First-principles data

vdW-DF-cx gives monoclinic Sm(OH)Se·H<sub>2</sub>O (#8) (remark: 4f moments left out) a net moment of 0.00 μB per atom. PBE gives cubic Ti<sub>3</sub>TaNb<sub>4</sub> (#229) a net moment of 0.00 μB per atom. PBEsol gives orthorhombic Sr<sub>2</sub>Rh<sub>3</sub> (#64) a net moment of 0.00 μB per atom. r²SCAN+D4 gives triclinic PHCl<sub>2</sub> (#2) a net moment of 0.00 μB per atom. r²SCAN+U gives Co4O(PO4)2Cl (C2) a net moment of 0.12 μB per atom. PBE gives orthorhombic ScSBr (#59) a net moment of 0.00 μB per atom. r²SCAN+rVV10 predicts that orthorhombic Ac<sub>4</sub>C<sub>2</sub>Cl<sub>5</sub> (#71) has a net moment of 0.00 μB per atom. r²SCAN+U gives monoclinic Li<sub>3</sub>NiF<sub>6</sub> (#12) a net moment of 0.00 μB per atom. r²SCAN+rVV10 gives Sc2HgLi2Te5 (R3m) a net moment of 0.00 μB per atom. rev-vdW-DF2 gives monoclinic SCl<sub>8</sub> (#8) a net moment of 0.00 μB per atom. HSE06 gives tetragonal CsNaS (#129) a net moment of 0.00 μB per atom. HSE06 predicts that trigonal NaLi<sub>5</sub>F<sub>6</sub> (#164) has a net moment of 0.00 μB per atom. r2SCAN predicts that PbSiN2 (I-42d) has a net moment of 0.00 μB per atom. r²SCAN+U gives orthorhombic Co<sub>3</sub>O<sub>4</sub> (#23) a net moment of 0.00 μB per atom. r2SCAN gives hexagonal Y<sub>5</sub>Zr<sub>3</sub>Ni<sub>16</sub>As<sub>12</sub> (#189) a net moment of 0.00 μB per atom. PBE gives orthorhombic CsAu<sub>5</sub>Se<sub>3</sub> (#51) a net moment of 0.00 μB per atom.